Q: What does RPBE-D3//r2SCAN+rVV10 give for EtSH adsorbed on Si(111), with one F on each top Si atom (coverage 0.87 per nm², intact) (remark: not checked against measurements; an idealized termination)?
A: The adsorption energy (negative if bound) is -0.21 eV.